DFT results

At the HSE level, Zn_i (q = 0) in Sc3Pd2Zn3 (P-62m) (24-atom cell, from the pure elements) (remark: doubtful: it includes the strain energy of another functional's geometry) shows a formation enthalpy of -0.4 eV.
According to GGA-PBEsol, K_i (q = 0) in potassium chromium disulfide (KCrS2) (R3m) (28-atom cell, from the pure elements) has a formation enthalpy of 2.5 eV.
According to GGA-PBEsol, a neutral Sc vacancy in ScHfN (P3m1) (27-atom cell, from the pure elements) has a formation enthalpy of 3.6 eV.
At the GGA-PBEsol level, a neutral O interstitial in LaThPt4Si4 (C2/m) (30-atom cell, from the pure elements) shows a formation enthalpy of -2.8 eV.
At the r²SCAN level, a neutral Mg-on-Ga antisite (8-fold site) in MgRu4FeGa2 (P4/mmm) (32-atom cell, from the pure elements) (remark: not the ground state; doubtful: it includes the strain energy of another functional's geometry) shows a formation enthalpy of 1.4 eV.
According to MACE-MPA-0 (machine-learned potential), Ti_Ni (q = 0) (next to 12 Ni) in TiNi7 (Fm-3m) (32-atom cell, Ti-rich) has a formation enthalpy of -2.8 eV.
At the MS-PBEl level, Vac_Y (q = 0) (next to 10 Al, 2 Au, 3 Pd and 2 Y) in Y2PdAuAl4 (Amm2) (32-atom cell, from the pure elements) (remark: doubtful: it includes the strain energy of another functional's geometry) shows a formation enthalpy of 3.2 eV.
At the r²SCAN level, a neutral Ti vacancy in a sheet of Ti2ZrMoSe8 (24-atom cell, from the pure elements) shows a formation enthalpy of 5.5 eV.
According to HSE, a neutral Sc interstitial in ScHf2Ga9 (P4/mmm) (48-atom cell, from the pure elements) (remark: doubtful: it includes the strain energy of another functional's geometry) has a formation enthalpy of 1.5 eV.
At the r²SCAN level, Vac_Ti (q = 0) in TiIr2Cu (P4/mmm) (32-atom cell, from the pure elements) shows a formation enthalpy of 4.7 eV.
At the r²SCAN level, Vac_I (q = 0) (6-fold site) in Cs2CuAuI6 (I4/mmm) (30-atom cell, from the pure elements) shows a formation enthalpy of 0.9 eV.
According to r2SCAN+rVV10, Fe_Pt (q = 0) in Fe4RhPt (F-43m) (24-atom cell, from the pure elements) (remark: doubtful: it includes the strain energy of another functional's geometry) has a formation enthalpy of 1.0 eV.
At the r²SCAN level, Vac_Te (q = 0) (site 7 of 7) in ScGeSb3Te7 (P3m1) (36-atom cell, from the pure elements) (remark: doubtful: it includes the strain energy of another functional's geometry) shows a formation enthalpy of 1.5 eV.
According to BLYP, a neutral Al-on-Ir antisite in IrAl2O6 (P42/mnm) (36-atom cell, from the pure elements) (remark: doubtful: it includes the strain energy of another functional's geometry) has a formation enthalpy of -3.6 eV.
At the PET-OMAD-S (machine-learned potential) level, a neutral Na vacancy in KNa2Ag3P2 (R-3m) (32-atom cell, from the pure elements) shows a formation enthalpy of 1.4 eV.
At the GGA-PBEsol level, a neutral Ta-on-Si antisite (site 2 of 2) in LaSi2TaO8 (I-4) (24-atom cell, from the pure elements) shows a formation enthalpy of 1.6 eV.
At the HSE level, Vac_Zn (q = 0) (6-fold site) in SrZn2In (R3m) (32-atom cell, from the pure elements) (remark: doubtful: it includes the strain energy of another functional's geometry) shows a formation enthalpy of 0.8 eV.
At the PET-OMat-S (machine-learned potential) level, Vac_Cu (q = 0) (next to 2 Cu and 10 Ni) in Ni8Cu3 (C2/m) (33-atom cell, Ni-rich) shows a formation enthalpy of 1.6 eV.
According to r²SCAN, Vac_La (q = 0) in Cs2LaLuS4 (P-3m1) (32-atom cell, from the pure elements) has a formation enthalpy of 10.6 eV.
At the r²SCAN level, a neutral Cu vacancy (next to 8 Pd) in Pd6Cu5Ge (Immm) (24-atom cell, from the pure elements) shows a formation enthalpy of 0.8 eV.
At the GGA-PBEsol level, Vac_Ge (q = 0) in Hf2GeSb (R3m) (28-atom cell, from the pure elements) shows a formation enthalpy of 2.9 eV.
At the GGA-PBEsol level, a neutral Co-on-Pt antisite (next to 4 Co, 1 Cu and 7 Pt) in CoPt3Cu2 (Pmm2) (36-atom cell, from the pure elements) shows a formation enthalpy of 0.1 eV.
According to r2SCAN+rVV10, a neutral Al vacancy (next to 4 Al and 12 Mn) in HfMn8Al3 (P3m1) (36-atom cell, from the pure elements) (remark: doubtful: it includes the strain energy of another functional's geometry) has a formation enthalpy of 7.5 eV.
According to GGA-PBEsol, Vac_Ti (q = 0) in Ti3Si (Pm-3n) (32-atom cell, Si-rich) has a formation enthalpy of 0.9 eV.